{"compound": "TiTa₄W₃", "space_group": "Pmmm, No. 47", "system": "(011) surface, terminated by half a plane of TiTa, with TaW beneath", "method": "DFT-r2SCAN", "surface energy γ̄ (mean of top and bottom surfaces) [J m⁻²]": 3.10, "average tensile surface stress (τ11 + τ22)/2 [N/m]": 2.4}
{"compound": "LaY5S6", "space_group": "C2/m", "system": "(001) surface, ending in LaY2 over 3 S and, on the other side, ending in 3 S over 3 Y", "method": "DFT-r2SCAN", "surface energy γ̄ (mean of top and bottom surfaces) [J m⁻²]": 1.23, "average tensile surface stress (τ11 + τ22)/2 [N/m]": 0.2}
{"compound": "Sc₃Zn₃O", "space_group": "Fd-3m, No. 227", "system": "(100) surface, terminated by 4 Sc, with Sc beneath and, on the other side, Sc-terminated, with 2 Zn beneath", "method": "DFT-r2SCAN", "surface energy γ̄ (mean of top and bottom surfaces) [J m⁻²]": 1.65, "average tensile surface stress (τ11 + τ22)/2 [N/m]": 1.3}
{"compound": "Pt5AgSi", "space_group": "P4/mmm", "system": "(101) surface, ending in Pt over Pt and Pt and, on the other side, ending in Pt over Pt and AgSi", "method": "DFT-r2SCAN", "surface energy γ̄ (mean of top and bottom surfaces) [J m⁻²]": 1.78, "average tensile surface stress (τ11 + τ22)/2 [N/m]": 1.4}
{"compound": "Zr8ON2", "space_group": "C2/m", "system": "(001) surface, ending in O over Zr4N and, on the other side, ending in Zr4N over Zr4N", "method": "DFT-r2SCAN", "surface energy γ̄ (mean of top and bottom surfaces) [J m⁻²]": 1.73, "average tensile surface stress (τ11 + τ22)/2 [N/m]": 2.0}
{"compound": "Zn₂GaPN₄", "space_group": "I-4, No. 82", "system": "(001) surface, terminated by Zn (out of ZnGa), with 2 N beneath and, on the other side, terminated by Ga (out of ZnGa), with 2 N beneath", "method": "DFT-r2SCAN", "surface energy γ̄ (mean of top and bottom surfaces) [J m⁻²]": 2.98, "average tensile surface stress (τ11 + τ22)/2 [N/m]": 0.1}
{"compound": "K₂Zn₂Si₈O₁₉", "space_group": "C2, No. 5", "system": "(001) surface, terminated by half a plane of O, with O and SiO beneath", "method": "DFT-r2SCAN", "surface energy γ̄ (mean of top and bottom surfaces) [J m⁻²]": 1.37, "energy of occupied surface states above the valence band maximum [eV]": 1.30, "offset of the empty surface band minimum below the bulk CBM [eV]": 0.48, "average tensile surface stress (τ11 + τ22)/2 [N/m]": -0.1}
{"compound": "LaPt2B", "space_group": "P6222", "system": "(11-21) surface, ending in B over Pt and, on the other side, ending in B over B and Pt", "method": "DFT-r2SCAN", "surface energy γ̄ (mean of top and bottom surfaces) [J m⁻²]": 1.33, "average tensile surface stress (τ11 + τ22)/2 [N/m]": 1.7}
{"compound": "ZnIn₂SnSb₄", "space_group": "I-42m, No. 121", "system": "(001) surface, terminated by half a plane of Sb, with ZnSn beneath and, on the other side, terminated by half a plane of Sb, with 2 In beneath", "method": "r²SCAN+rVV10", "surface energy γ̄ (mean of top and bottom surfaces) [J m⁻²]": 0.73, "average tensile surface stress (τ11 + τ22)/2 [N/m]": 0.7}
{"compound": "YNi2Al3", "space_group": "P6/mmm", "system": "(11-20) surface, ending in half a plane of Al over Al and, on the other side, ending in half a plane of Al over Y3Ni2Al", "method": "DFT-r2SCAN", "surface energy γ̄ (mean of top and bottom surfaces) [J m⁻²]": 1.77, "average tensile surface stress (τ11 + τ22)/2 [N/m]": 1.7}
{"compound": "TaFeCoGa", "space_group": "F-43m, No. 216", "system": "(111) surface, Ga-terminated, with Co beneath and, on the other side, Fe-terminated, with Ta beneath", "method": "DFT-r2SCAN", "surface energy γ̄ (mean of top and bottom surfaces) [J m⁻²]": 2.71, "average tensile surface stress (τ11 + τ22)/2 [N/m]": 2.1}
{"compound": "SrLaGa₄", "space_group": "P6/mmm, No. 191", "system": "(0001) surface, terminated by 2 Ga, with La beneath and, on the other side, Sr-terminated, with 2 Ga beneath", "method": "DFT-r2SCAN", "surface energy γ̄ (mean of top and bottom surfaces) [J m⁻²]": 1.07, "average tensile surface stress (τ11 + τ22)/2 [N/m]": -0.5}
{"compound": "A15 Cr₃Si", "system": "(110) surface, Si-terminated, with Cr beneath and, on the other side, Cr-terminated, with Cr and Cr beneath", "method": "DFT-r2SCAN", "surface energy γ̄ (mean of top and bottom surfaces) [J m⁻²]": 2.57, "average tensile surface stress (τ11 + τ22)/2 [N/m]": -1.8}
{"compound": "W₂CoB₂", "space_group": "Immm, No. 71", "system": "(001) surface, CoB₂-terminated, with W beneath and, on the other side, W-terminated, with W beneath", "method": "DFT-r2SCAN", "surface energy γ̄ (mean of top and bottom surfaces) [J m⁻²]": 3.87, "average tensile surface stress (τ11 + τ22)/2 [N/m]": 4.0}
{"compound": "Sr2AgAuO4", "space_group": "C2/m", "system": "(010) surface, ending in O over 2 Sr and, on the other side, ending in AgAuO2 over O", "method": "DFT-r2SCAN", "surface energy γ̄ (mean of top and bottom surfaces) [J m⁻²]": 1.13, "energy of occupied surface states above the valence band maximum [eV]": 0.60, "offset of the empty surface band minimum below the bulk CBM [eV]": 0.74, "average tensile surface stress (τ11 + τ22)/2 [N/m]": 0.7}
{"compound": "Ba₁₁In₆O₃", "space_group": "I4/mcm, No. 140", "system": "(001) surface, terminated by half a plane of Ba, with Ba₄O₃ beneath and, on the other side, terminated by half a plane of Ba, with Ba₃In₆ beneath", "method": "DFT-r2SCAN", "surface energy γ̄ (mean of top and bottom surfaces) [J m⁻²]": 0.53, "average tensile surface stress (τ11 + τ22)/2 [N/m]": 0.3}
{"compound": "ScZrN2", "space_group": "P4/mmm", "system": "(001) surface, ending in ScN over ZrN and, on the other side, ending in ZrN over ScN", "method": "DFT-r2SCAN", "surface energy γ̄ (mean of top and bottom surfaces) [J m⁻²]": 1.56, "average tensile surface stress (τ11 + τ22)/2 [N/m]": 3.4}
{"compound": "Dy3CuGeS7", "space_group": "P63", "system": "(0001) surface, ending in half a plane of S over S and, on the other side, ending in half a plane of S over Cu", "method": "DFT-r2SCAN", "surface energy γ̄ (mean of top and bottom surfaces) [J m⁻²]": 0.83, "average tensile surface stress (τ11 + τ22)/2 [N/m]": 0.4}
{"compound": "Sr₂Cu₆P₅", "space_group": "I4/mmm, No. 139", "system": "(001) surface, terminated by half a plane of Sr, with P beneath", "method": "DFT-r2SCAN", "surface energy γ̄ (mean of top and bottom surfaces) [J m⁻²]": 0.84, "average tensile surface stress (τ11 + τ22)/2 [N/m]": 2.6}
{"compound": "SbTeSe", "space_group": "C2/m, No. 12", "system": "(001) surface, Sb-terminated, with Se beneath and, on the other side, Te-terminated, with Te beneath", "method": "r²SCAN+rVV10", "surface energy γ̄ (mean of top and bottom surfaces) [J m⁻²]": 0.46, "average tensile surface stress (τ11 + τ22)/2 [N/m]": 0.1}
{"compound": "Sr₅Cu₂O₈", "space_group": "I4/mmm, No. 139", "system": "(110) surface, terminated by half a plane of Sr, with 4 O beneath", "method": "DFT-r2SCAN", "remark": "The ionisation energy lies outside the usual range, so it may be wrong", "surface energy γ̄ (mean of top and bottom surfaces) [J m⁻²]": 1.23, "offset of the empty surface band minimum below the bulk CBM [eV]": 0.68, "average tensile surface stress (τ11 + τ22)/2 [N/m]": -1.2}
{"compound": "Zr₃AlC₂ MAX phase", "system": "(0001) surface, Al-terminated, with Zr beneath and, on the other side, Zr-terminated, with C beneath", "method": "DFT-r2SCAN", "surface energy γ̄ (mean of top and bottom surfaces) [J m⁻²]": 1.91, "average tensile surface stress (τ11 + τ22)/2 [N/m]": 1.6}
{"compound": "Y5Zr3N8", "space_group": "R-3m", "system": "(01-12) surface, ending in Y2Zr2N4 over Y3ZrN4 and, on the other side, ending in Y3ZrN4 over Y2Zr2N4", "method": "DFT-r2SCAN", "surface energy γ̄ (mean of top and bottom surfaces) [J m⁻²]": 1.32, "average tensile surface stress (τ11 + τ22)/2 [N/m]": 2.7}
{"compound": "Mn6Ga2C", "space_group": "P4/mmm", "system": "(001) surface, ending in MnGa over 2 Mn and, on the other side, ending in Mn2C over MnGa", "method": "DFT-r2SCAN", "surface energy γ̄ (mean of top and bottom surfaces) [J m⁻²]": 1.55, "average tensile surface stress (τ11 + τ22)/2 [N/m]": 1.2}
{"compound": "Sr2FeReO6", "space_group": "I4/m", "system": "(001) surface, ending in FeReO4 over Sr2O2 and, on the other side, ending in Sr2O2 over FeReO4", "method": "DFT-r2SCAN", "surface energy γ̄ (mean of top and bottom surfaces) [J m⁻²]": 1.26, "average tensile surface stress (τ11 + τ22)/2 [N/m]": 2.5}
{"compound": "Sr₆Y₂Al₄O₁₅", "space_group": "C2, No. 5", "system": "(001) surface, SrO-terminated, with Sr beneath and, on the other side, Sr-terminated, with O beneath", "method": "DFT-r2SCAN", "surface energy γ̄ (mean of top and bottom surfaces) [J m⁻²]": 1.30, "energy of occupied surface states above the valence band maximum [eV]": 0.90, "offset of the empty surface band minimum below the bulk CBM [eV]": 1.24, "average tensile surface stress (τ11 + τ22)/2 [N/m]": -0.6}
{"compound": "ZnInGeAs₃", "space_group": "Cm, No. 8", "system": "(100) surface, Zn-terminated, with As beneath and, on the other side, InAs-terminated, with Ge beneath", "method": "r²SCAN+rVV10", "surface energy γ̄ (mean of top and bottom surfaces) [J m⁻²]": 0.81, "average tensile surface stress (τ11 + τ22)/2 [N/m]": 0.1}
{"compound": "Cu₂CdSnTe₂Se₂", "space_group": "Fmm2, No. 42", "system": "(010) surface, CdSnSe₂-terminated, with Cu₂Te₂ beneath and, on the other side, Cu₂Te₂-terminated, with CdSnSe₂ beneath", "method": "r²SCAN+rVV10", "surface energy γ̄ (mean of top and bottom surfaces) [J m⁻²]": 0.49, "average tensile surface stress (τ11 + τ22)/2 [N/m]": 0.9}
{"compound": "NiSnTe", "space_group": "Pmn2₁, No. 31", "system": "(001) surface, Te-terminated, with Sn beneath and, on the other side, Ni-terminated, with Sn beneath", "method": "DFT-r2SCAN", "surface energy γ̄ (mean of top and bottom surfaces) [J m⁻²]": 0.88, "average tensile surface stress (τ11 + τ22)/2 [N/m]": 0.1}
{"compound": "CaPd₃O₄", "space_group": "Pm-3n, No. 223", "system": "(110) surface, CaO₂-terminated, with Pd beneath and, on the other side, Pd-terminated, with PdO₂ beneath", "method": "DFT-r2SCAN", "surface energy γ̄ (mean of top and bottom surfaces) [J m⁻²]": 1.84, "average tensile surface stress (τ11 + τ22)/2 [N/m]": 2.4}
{"compound": "CsMn₂V₂O₇Cl", "space_group": "Pma2, No. 28", "system": "(001) surface, Mn-terminated, with Cl beneath and, on the other side, Cs-terminated, with 2 O beneath", "method": "r²SCAN+U", "surface energy γ̄ (mean of top and bottom surfaces) [J m⁻²]": 0.49, "energy of occupied surface states above the valence band maximum [eV]": 0.35, "average tensile surface stress (τ11 + τ22)/2 [N/m]": -0.7}
{"compound": "Sr₃CuIrO₆", "space_group": "C2/c, No. 15", "system": "(110) surface, O-terminated, with Sr beneath and, on the other side, SrO-terminated, with O beneath", "method": "DFT-r2SCAN", "surface energy γ̄ (mean of top and bottom surfaces) [J m⁻²]": 1.14, "average tensile surface stress (τ11 + τ22)/2 [N/m]": 0.3}